MoSnS4 (#187), Bi at the Sn position, sublattice concentration 1/4 by PBE+D3(BJ) → ΔE_sub 1.40 eV
GeC (#8), Sb at the Ge position (site 5 of 5), sublattice concentration 1/15 by r2SCAN+rVV10 (remark: doubtful: it includes the strain energy of another functional's geometry) → ΔE_sub 3.38 eV
TiN (#139), S at the N position, doped at 1 in 16, biaxially strained by +0.75% in the (001) plane by DFT-r2SCAN → ΔE_sub 3.18 eV
TiSiO4 (#65), vanadium at the Ti position, sublattice concentration 1/4 by DFT-PBE → ΔE_sub 1.94 eV
InGa3Se3S (#156), Sn at the In position, at a (0001) biaxial strain of +2% (ordered structure's axes), site fraction 1/4 by PET-OMat-S+D3(BJ) (machine-learned potential) → ΔE_sub 0.53 eV
TiSi (#65), Ni at the Si position, sublattice concentration 1/16 by PET-OMat-S (machine-learned potential) → ΔE_sub -0.45 eV
TiP-type HfP (#194), Se at the P position (site 2 of 2), sublattice concentration 1/16 by DFT (LDA) (remark: doubtful: it includes the strain energy of another functional's geometry) → ΔE_sub 0.90 eV
Na7Al3O8 (P-1), Si substituting for Al (site 2 of 3), 1 in 6 by DFT-r2SCAN → ΔE_sub 1.58 eV
TaSiC2 (#156), P at the C position (next to 1 Si and 3 Ta), sublattice concentration 1/16 by MACE-MPA-0 (machine-learned potential) → ΔE_sub 0.30 eV
Hf3C2N (I4/mmm), W substituting for Hf (next to 2 C and 4 N), 1 in 15 by revTPSS (remark: doubtful: it includes the strain energy of another functional's geometry) → ΔE_sub 3.43 eV
HfZr2Ti2N5 (#8), B at the N position (next to 1 Hf, 1 Ti and 4 Zr), sublattice concentration 1/15 by DFT-r2SCAN → ΔE_sub 2.63 eV
Sn6C5Ge (P3m1), B substituting for C (site 5 of 5), 1 in 15 by DFT (LDA) (remark: doubtful: it includes the strain energy of another functional's geometry) → ΔE_sub -1.09 eV
AgAl5 (P2/m), Ti substituting for Al (next to 1 Ag and 11 Al), 1 in 30 by DFT-r2SCAN (remark: doubtful: it includes the strain energy of another functional's geometry) → ΔE_sub -0.95 eV
Sn3GeO8 (#47), F at the O position (site 1 of 4), sublattice concentration 1/16 by SevenNet-l3i5 (machine-learned potential) → ΔE_sub -0.32 eV
GeSi3 (Cmcm), B substituting for Si (next to 1 Ge and 3 Si), 1 in 24 by DFT-PBEsol → ΔE_sub 0.82 eV
zinc-blende AlP (F-43m), Se substituting for P, 1 in 27 by rSCAN (remark: doubtful: it includes the strain energy of another functional's geometry) → ΔE_sub 0.57 eV
ZrVF6 (#139), Ti at the vanadium position, sublattice concentration 1/4 by DFT-r2SCAN (remark: doubtful: it includes the strain energy of another functional's geometry) → ΔE_sub -0.29 eV
GeCSi6 (#146), As at the Ge position, sublattice concentration 1/4 by DFT-PBE → ΔE_sub 0.42 eV
GeSi11 (P3m1), As substituting for Ge, 1 in 4 by DFT-PBE (remark: doubtful: it includes the strain energy of another functional's geometry) → ΔE_sub 0.49 eV
BiSbTe3, In substituting for Bi in a sheet, 1 in 4 by DFT-PBE → ΔE_sub 0.06 eV
SnGe3 (#31), Al at the Sn position (site 1 of 2), sublattice concentration 1/8 by DFT-r2SCAN → ΔE_sub -0.12 eV
Ge3Si3N8 (Pm), In substituting for Si (site 2 of 3), 1 in 6 by DFT-PBEsol → ΔE_sub 5.41 eV
ZrSiC2 (#186), La at the Zr position, sublattice concentration 1/8 by PET-MAD-S 1.6 (machine-learned potential) → ΔE_sub 2.81 eV
BaPbTi2O6 (I4mm), F substituting for O (next to 1 Ti), 1 in 18 by DFT-r2SCAN (remark: doubtful: it includes the strain energy of another functional's geometry) → ΔE_sub -0.64 eV